According to DD-PBE0 on HSE06 geometries, interstitial oxygen in wurtzite gallium(III) nitride (charge -1, spin 1/2, about Cs symmetry, nucleus: Ga with 4 N at 1.95 to 1.99 Å, 4.31 Å from the atom with the most spin, mean of 2 alike) (remark: this charge is never the stable one; the isotropic part lacks core polarization) has a ⁶⁹Ga isotropic hyperfine coupling of -8.68 MHz and a b(⁶⁹Ga) (axial hf term, A∥ = a + 2b) of 0.89 MHz.